Calculated properties

Crystal & Space group & Case & Functional & Remark & Transverse Lorentz-force magnetoresistance Δρ/ρ (mean over three axes, B × MFP = 100 T nm) [%] & Transverse Lorentz-force magnetoresistance Δρ/ρ (mean over three axes, B × MFP = 1000 T nm) [%] & Longitudinal orbital magnetoresistance Δρ/ρ at Bℓ = 100 T nm, averaged over three axes [%] & Longitudinal orbital magnetoresistance Δρ/ρ at Bℓ = 1000 T nm, averaged over three axes [%] \\
\hline
Ta2Se8I & #97 & at the r2SCAN equilibrium geometry & r2SCAN + SOC + Boltzmann transport with a constant mean free path & not checked against measurements; without dispersion, so weakly bound layers or chains may lie too far apart & 5.3 & 57 & 4.7 & 61 \\
YNi2P2 & #139 & at the r2SCAN equilibrium geometry & PBEsol + Boltzmann transport with a constant mean free path & not checked against measurements & 0.67 & 19 & 0.52 & 15 \\
Lu4Ni13C4 & #65 & DFT-r2SCAN optimised structure, c_0 < a_0 < b_0 & PBEsol + Boltzmann transport with a constant mean free path & not checked against measurements & 4.1 & 72 & 1.5 & 22 \\
Mg5Tl2 & #72 & DFT-r2SCAN optimised structure, c_0 < a_0 < b_0 & HSE06 + Boltzmann transport with a constant mean free path & not checked against measurements & 4.8 & 78 & 2.5 & 29 \\
TiRuGe & Ima2 & r2SCAN structure, axes c < a < b & r2SCAN + Boltzmann transport with a constant mean free path & not checked against measurements & 1.7 & 41 & 0.61 & 10 \\
BaPt & #194 & at the r2SCAN equilibrium geometry & HSE06 + Boltzmann transport with a constant mean free path & not checked against measurements & 4.5 & 100 & 2.2 & 32 \\
L10 PdCd & - & at the r2SCAN equilibrium geometry & LAK + Boltzmann transport with a constant mean free path & not checked against measurements & 0.86 & 22 & 0.14 & 3.2 \\
HfOs & Pm-3m & r2SCAN structure & PBEsol + Boltzmann transport with a constant mean free path & not checked against measurements & 1.3 & 55 & 0.15 & 2.1 \\